Calculated properties

Ag6F8Sr in R-3, #148 by r2SCAN → DOS effective mass m_d* of the conduction band 0.62 m₀, N_c at 300 K 1.2e+19 per cm³, energy of the next conduction band above the lowest one 3.38 eV, effective mass of a hole (m*_h) 25 m₀, effective hole mass for density of states calculations 27 m₀, effective valence band density of states (300 K) 3.5e+21 per cm³
Ag5Ba2CeS6 in C2/m, #12 by r2SCAN → DOS effective mass m_d* of the conduction band 0.68 m₀, N_c at 300 K 1.4e+19 per cm³, energy separation to the next conduction band of the same spin 0.25 eV, separation between E_c↑ and E_c↓ 0.11 eV, effective hole mass for density of states calculations 16 m₀, effective valence band density of states (300 K) 1.5e+21 per cm³